{"compound": "m-zirconium oxide", "system": "missing Zr atom (VZr), charge -4, atom: O with 2 Zr at 1.93 to 2.02 Å, 2.2 Å from the defect", "method": "r²SCAN", "net Bader charge on O in the ground state [e]": -1.20, "Δq_Bader(O) relative to the pristine bulk [e]": 0.10}
{"compound": "ordered Hf₀.₅Zr₀.₅O₂", "space_group": "Pc, monoclinic", "system": "native O interstitial neighboring W substituting for Hf (Oᵢ–W_Hf), polar orthorhombic phase, Hf and Zr in alternate (001) planes, charge 0, on the O site with 2 Hf at 2.04 to 2.13 Å and 1 Zr at 2.17 Å", "method": "r²SCAN", "O Bader charge (mean of 2 atoms, 1.2 Å from defect centre) [e]": -1.14, "Q_O (Bader, single atom at r = 2.3 Å from the defect centre) [e]": -1.25, "Q_O (Bader, single atom at r = 2.6 Å from the defect centre) [e]": -1.26, "Q_Hf (Bader, single atom at r = 2.7 Å from the defect centre) [e]": 2.64, "Q_O (Bader, single atom at r = 2.7 Å from the defect centre) [e]": -1.24, "Q_Zr (Bader, single atom at r = 2.7 Å from the defect centre) [e]": 2.67}
{"compound": "clean Ru(0001)", "system": "O atom (bonded to Ru) of intact adsorbed RuO4, coverage 0.99 per nm²", "method": "r2SCAN on r2SCAN+rVV10 geometries", "remark": "partly dissociated, with a bond stretched by over 18%; at best metastable, as a reacted form is lower", "net Bader charge of the oxygen atom in the ground state [e]": -0.57, "Q_Bader of O (final state, incl. core-hole charge) [e]": -0.50, "adsorbate's uptake of Bader electrons in response to core ionisation (overstates the charge transfer)": 1.00}
{"compound": "clean α-Al₂O₃(0001) surface", "system": "surface O atom (bonded to 5 Al; 2.2 Å below the adsorbate-free surface's top heavy atom; one of 3 alike) beside reacted Cl2 (split into Cl (on O) and Cl (on Al)), coverage 0.73 per nm²", "method": "r2SCAN on r2SCAN+rVV10 geometries", "remark": "other products may be lower", "net Bader charge of the oxygen atom in the ground state [e]": -1.69, "Q_Bader of O (final state, incl. core-hole charge) [e]": -0.99, "initial-state O 1s CLS range over like atoms (max − min) [eV]": 0.24}
{"compound": "monoclinic hafnium dioxide", "space_group": "P2₁/c, monoclinic", "system": "Ta interstitial (Taᵢ), charge -1, atom: O with 3 Hf at 2.10 to 2.18 Å and 1 Ta at 2.20 Å, 2.2 Å from the defect", "method": "r²SCAN", "net Bader charge on O in the ground state [e]": -1.32, "Δq_Bader(O) relative to the pristine bulk [e]": -0.03}
{"compound": "alpha-quartz silicon dioxide", "space_group": "P3₂21, trigonal", "system": "missing Si atom (VSi), charge -4", "method": "r²SCAN", "Q_O (Bader, single atom at r = 3.2 Å from the defect centre) [e]": -1.62, "Q_O (Bader, single atom at r = 3.5 Å from the defect centre) [e]": -1.59, "Q_Si (Bader, single atom at r = 3.6 Å from the defect centre) [e]": 3.17, "Q_Si (Bader, single atom at r = 4.1 Å from the defect centre) [e]": 3.25, "Q_Si (Bader, single atom at r = 4.4 Å from the defect centre) [e]": 3.19, "Q_O (Bader, single atom at r = 4.5 Å from the defect centre) [e]": -1.61}
{"compound": "OH-terminated amorphous InGaZnO₄ (6.9 OH nm⁻²)", "system": "surface O atom (bonded to H and Ga, and to Hf of the adsorbate; 0.9 Å below the adsorbate-free surface's top heavy atom) beside intact adsorbed Hf(NMe2)4, coverage 0.86 per nm²", "method": "r2SCAN on r2SCAN+rVV10 geometries", "remark": "one small patch, and a learned potential made the glass; the surface is metastable, as it has a lower form", "net Bader charge of the oxygen atom in the ground state [e]": -1.34, "Q_Bader of O (final state, incl. core-hole charge) [e]": -0.83}
{"compound": "Si(100)-(2×1) with every dimer capped by one OH and one H, the OH groups aligned on one side of the row", "system": "O atom (in a molecule with no bond to the surface; bonded to H and C; donating an H bond to O) of intact adsorbed HCOOH, coverage 0.85 per nm²", "method": "r2SCAN on r2SCAN+rVV10 geometries", "remark": "at best metastable, as a reacted form is lower", "net Bader charge of the oxygen atom in the ground state [e]": -1.24}
{"compound": "monoclinic gallia", "system": "native Ga interstitial (Gaᵢ), charge +3, on the Ga site with 6 O at 1.94 to 2.08 Å, atom: O with 4 Ga at 1.87 to 2.18 Å, 1.9 Å from the defect", "method": "r²SCAN", "net Bader charge on O in the ground state [e]": -1.31, "Δq_Bader(O) relative to the pristine bulk [e]": 0.00}
{"compound": "surface-hydroxylated anatase TiO₂(001) (4.7 OH_t/nm²)", "system": "O atom (in C9H21O6Ti; bonded to C and Ti; accepting an H bond from O; one of 3 alike) of the adsorbed product of the step O-Ti(OiPr)3* + O3 → O-Ti(OiPr)2(OCMe2-OOOH)* (earlier: Ti(OiPr)4 binds at O-H and loses OiPr as iPrOH), coverage 0.78 per nm²", "method": "r2SCAN on r2SCAN+rVV10 geometries", "remark": "the real surface's full reconstruction is left out; the product may have lower forms", "net Bader charge of the oxygen atom in the ground state [e]": -1.16, "Q_Bader of O (final state, incl. core-hole charge) [e]": -0.71, "adsorbate's uptake of Bader electrons in response to core ionisation (overstates the charge transfer)": 0.19, "initial-state O 1s CLS range over like atoms (max − min) [eV]": 0.15}
{"compound": "bare TiN(100) surface", "system": "O atom (bonded to C, and to Ti of the surface; O-C 1.22 Å, O-surface Ti 2.14 Å; one of 2 alike) of intact adsorbed tricarbonyl(2,3-dimethylbutadiene)ruthenium, coverage 0.86 per nm²", "method": "r2SCAN on r2SCAN+rVV10 geometries", "net Bader charge of the oxygen atom in the ground state [e]": -1.24, "Q_Bader of O (final state, incl. core-hole charge) [e]": -0.78, "adsorbate's uptake of Bader electrons in response to core ionisation (overstates the charge transfer)": 0.77}
{"compound": "A-type lanthanum(III) oxide", "system": "native O interstitial (Oᵢ), charge -2", "method": "r²SCAN", "Q_O (Bader, single atom at r = 0.0 Å from the defect centre) [e]": -1.34, "La Bader charge (mean of 6 atoms, 2.6 Å from defect centre) [e]": 2.08, "O Bader charge (mean of 6 atoms, 2.6 Å from defect centre) [e]": -1.35, "O Bader charge (mean of 2 atoms, 3.1 Å from defect centre) [e]": -1.44, "O Bader charge (mean of 2 atoms, 4.6 Å from defect centre) [e]": -1.38, "La Bader charge (mean of 6 atoms, 4.9 Å from defect centre) [e]": 2.06}